Calculated properties

methylated amorphous SiO$_2$ with 2.8 Si-CH$_3$/nm² and 1.4 OH/nm² (model of SiOCH), reaction O-H* + Si(OH)(OtBu)3 → O-Si(OH)(OtBu)2* + tBuOH (Si(OH)(OtBu)3 = tris(tert-butoxy)(hydroxy)silane), 1.45 nm² cell, gas at 10 Pa by transition-state theory on optB88-vdW//r2SCAN+rVV10 (remark: not checked against measurements; one patch of a glass that a learned potential made; the slab may have a lower form) => common logarithm of k$_{des}$ in s⁻¹ for the volatile product at 250 °C 11.9
pristine (100) surface of TiN, reaction [CHO2]* + Ru(tmm)(CO)3 → [CHO2]Ru(tmm)(CO)2* + CO (Ru(tmm)(CO)3 = tricarbonyl(trimethylenemethane)ruthenium) at a full inhibitor layer of HCOOH (bound by HCOOH → CHO2* + ½ H2; 5.6 per nm²), less one molecule per cell,, 1.78 nm² cell, gas at 10 Pa by transition-state theory on r2SCAN+rVV10 (remark: not checked against measurements; with estimated vibrations) => common logarithm of k$_{des}$ in s⁻¹ for the volatile product at 250 °C 10.2, log10 of the reaction probability per surface collision at 250 °C -15.6
amorphous Si$_3$N$_4$ surface with 4.3 NH$_2$ nm⁻² and 4.3 NH nm⁻², reaction N-H* + MoF6 → N-MoF5* + HF at a full inhibitor layer of acetic acid (bound by AcOH + NH2* → C2H3O2* + NH3; 4.3 per nm²), 1.16 nm² cell, gas at 10 Pa by transition-state theory on r2SCAN+rVV10 (remark: not checked against measurements; its edge-sharing tetrahedra may be unusually reactive; one patch of a glass that a learned potential made; the slab has a lower form; with estimated vibrations) => common logarithm of k$_{des}$ in s⁻¹ for the volatile product at 400 °C 12.0, log10 of the reaction probability per surface collision at 400 °C -7.6
amorphous Al$_2$O$_3$ with 7.2 OH/nm², reaction O-H* + HBpin → O-B(pin)* + H2 (HBpin = pinacolborane), 1.11 nm² cell, gas at 10 Pa by transition-state theory on optB88-vdW//r2SCAN+rVV10 (remark: not checked against measurements; one patch of a glass that a learned potential made; other bonds change too; the slab has a lower form) => common logarithm of k$_{des}$ in s⁻¹ for the volatile product at 250 °C 13.0
Si(100)-(2×1), with one H on each dimer atom, reaction Si-H* + HfCp2Cl2 → Si-Cl* + HfH(C5H5)2Cl (HfCp2Cl2 = dichlorobis(cyclopentadienyl)hafnium), 1.18 nm² cell, gas at 10 Pa by transition-state theory on optB88-vdW//r2SCAN+rVV10 (remark: not checked against measurements) => common logarithm of k$_{des}$ in s⁻¹ for the volatile product at 250 °C 12.6
bare amorphous HfO2, reaction [C4H9S]* + MoCl5 → Cl* + [C4H9S]MoCl4 at a full inhibitor layer of butanethiol (bound by BuSH → C4H9S* + H*; 0.8 per nm²), 1.19 nm² cell, gas at 10 Pa by transition-state theory on r2SCAN+rVV10 (remark: not checked against measurements; one patch of a glass that a learned potential made; with estimated vibrations) => common logarithm of k$_{des}$ in s⁻¹ for the volatile product at 400 °C 10.7, log10 of the reaction probability per surface collision at 400 °C 0.0
amorphous WO$_3$ slab with a surface OH density of 4.1 per nm², modeling the native oxide on tungsten, reaction O-H* + Ru(EtCp)2 → O-Ru(EtCp)* + EtCpH (Ru(EtCp)2 = bis(ethylcyclopentadienyl)ruthenium) at a full inhibitor layer of (dimethylamino)trimethylsilane (bound by SiMe3(NMe2) + H* → SiC3H9* + C2H7N; 2.7 per nm²), 1.46 nm² cell, gas at 10 Pa by transition-state theory on optB88-vdW//r2SCAN+rVV10 (remark: not checked against measurements; one patch of a glass that a learned potential made; with estimated vibrations) => common logarithm of k$_{des}$ in s⁻¹ for the volatile product at 250 °C 12.2
Si$_{0.5}$Ge$_{0.5}$(100)-(2×1) with the dangling bond of each dimer atom saturated by one H, reaction Ge-H* + SiH4 → Ge-SiH3* + H2, 1.22 nm² cell, gas at 10 Pa by transition-state theory on rev-vdW-DF2//r2SCAN+rVV10 (remark: not checked against measurements; one random arrangement of the alloy) => common logarithm of k$_{des}$ in s⁻¹ for the volatile product at 250 °C 12.6
hydroxylated monoclinic ZrO2(-111), with 4.5 bridging OH per nm², reaction O-H* + Hf(NMe2)4 → O-Hf(NMe2)3* + HNMe2 (Hf(NMe2)4 = tetrakis(dimethylamido)hafnium) at a full inhibitor layer of ethanol (bound by EtOH + OH* → C2H5O* + H2O; 4.5 per nm²), less one molecule per cell,, 1.33 nm² cell, gas at 10 Pa by transition-state theory on r2SCAN+rVV10 (remark: not checked against measurements; with estimated vibrations) => common logarithm of k$_{des}$ in s⁻¹ for the volatile product at 250 °C 12.9, log10 of the reaction probability per surface collision at 250 °C -0.2
amorphous TiO$_2$ with 4.1 OH/nm², reaction O-H* + Ru(EtCp)2 → O-Ru(EtCp)* + EtCpH (Ru(EtCp)2 = bis(ethylcyclopentadienyl)ruthenium) at a full inhibitor layer of (dimethylamino)trimethylsilane (bound by SiMe3(NMe2) + H* → SiC3H9* + C2H7N; 3.4 per nm²), less one molecule per cell,, 1.46 nm² cell, gas at 10 Pa by transition-state theory on r2SCAN+rVV10 (remark: not checked against measurements; one patch of a glass that a learned potential made; with estimated vibrations) => common logarithm of k$_{des}$ in s⁻¹ for the volatile product at 250 °C 7.1, log10 of the reaction probability per surface collision at 250 °C -16.9
Ge(100)-(2×1):H with one H per dimer atom, reaction Ge-H* + SiH3Cl → Ge-Cl* + SiH4, 1.28 nm² cell, gas at 10 Pa by transition-state theory on ωB97M-V//r2SCAN+rVV10 (remark: not checked against measurements) => common logarithm of k$_{des}$ in s⁻¹ for the volatile product at 250 °C 12.8
Cu$_2$O(100) with 5.6 bridging OH/nm² (model of native copper oxide), reaction [C2H3O2]* + Ru(tmm)(CO)3 → [C2H3O2]Ru(tmm)(CO)2* + CO (Ru(tmm)(CO)3 = tricarbonyl(trimethylenemethane)ruthenium) at a full inhibitor layer of acetic acid (bound by AcOH + OH* → C2H3O2* + H2O; 5.6 per nm²), 1.43 nm² cell, gas at 10 Pa by transition-state theory on HSE06-D3(BJ)//r2SCAN+rVV10 (remark: not checked against measurements; the separated products may be too high; with estimated vibrations) => common logarithm of k$_{des}$ in s⁻¹ for the volatile product at 250 °C 12.9
bare W(110), reaction C5H7O2* + H2 → Hacac + H* at a full inhibitor layer of acetylacetone (enol) (bound by Hacac → C5H7O2* + ½ H2; 2.7 per nm²), 1.48 nm² cell, gas at 10 Pa by transition-state theory on r2SCAN+rVV10 (remark: this method missed its lab check on layers' densities and losses) => common logarithm of k$_{des}$ in s⁻¹ for the volatile product at 250 °C -3.9, log10 of the reaction probability per surface collision at 250 °C -18.3
4H-SiC(0001) surface with each outermost Si atom capped by a single H, reaction Si-H* + aniline → Si-NHPh* + H2, 0.98 nm² cell, gas at 10 Pa by transition-state theory on rev-vdW-DF2//r2SCAN+rVV10 (remark: not checked against measurements; on the hexagonally stacked one of this polytype's two terraces) => common logarithm of k$_{des}$ in s⁻¹ for the volatile product at 250 °C 12.2
Ru (0001), bare, reaction [C5H6O2]H* + Hf(OtBu)4 → [C5H6O2]Hf(OtBu)3* + tBuOH (Hf(OtBu)4 = tetrakis(tert-butoxo)hafnium) at a full inhibitor layer of acetylacetone (enol) (bound by Hacac → C5H7O2* + ½ H2; 2.5 per nm²), 1.57 nm² cell, gas at 10 Pa by transition-state theory on r2SCAN+rVV10 (remark: not checked against measurements; with estimated vibrations) => common logarithm of k$_{des}$ in s⁻¹ for the volatile product at 250 °C 4.0, log10 of the reaction probability per surface collision at 250 °C -10.9
AlN(0001) with its topmost Al atoms 75% NH$_2$-capped and 25% NH$_3$-capped, following MoOCl$_4$ chemisorption via N-H* + MoOCl$_4$ → N-MoOCl$_3$* + HCl, reaction MoOCl3* + H2 → MoHOCl2* + HCl, 1.00 nm² cell, gas at 10 Pa by transition-state theory on r2SCAN+rVV10 (remark: not checked against measurements; the polar slab has an unscreened field; the precursor's own reaction is doubtful; the reference surface relaxed to a lower form) => common logarithm of k$_{des}$ in s⁻¹ for the volatile product at 250 °C 10.1, log10 of the reaction probability per surface collision at 250 °C -13.0
Mo (110), bare, reaction [C2H5O]* + Mo(NtBu)2(NMe2)2 → NMe2* + [C2H5O]Mo(NtBu)2(NMe2) (Mo(NtBu)2(NMe2)2 = bis(tert-butylimido)bis(dimethylamido)molybdenum) at a full inhibitor layer of ethanol (bound by EtOH → C2H5O* + ½ H2; 5.9 per nm²), 1.54 nm² cell, gas at 10 Pa by transition-state theory on optB88-vdW//r2SCAN+rVV10 (remark: not checked against measurements; the separated products may be too high; with estimated vibrations) => common logarithm of k$_{des}$ in s⁻¹ for the volatile product at 250 °C 10.9